First-principles data

DD-PBE0 on HSE06 geometries predicts that Ga-site Ti in monoclinic Ga$_{2}$O$_{3}$ (charge 0, spin 1/2, on the Ga site with 6 O at a mean 2.00 Å, about Cs symmetry, nucleus: Ga with 4 O at 1.83 to 1.86 Å, 3.45 Å from the atom with the most spin, mean of 2 alike) has a C$_{Q}$(⁶⁹Ga) of 14.7 MHz and a Voronoi atomic spin population ρ of 0.001 electrons.

r2SCAN on HSE06 geometries predicts that a Zn–Zn defect pair (Zn$_\text{Ga}$–Zn$_\text{Ga}$) in GaN (charge -1, spin 1/2, about Cs symmetry, nucleus: Ga with 4 N at 1.92 to 1.96 Å, 3.69 Å from the atom with the most spin, mean of 2 alike) has a C$_{Q}$(⁶⁹Ga) of -8.71 MHz and a Voronoi atomic spin population ρ of -0.002 electrons.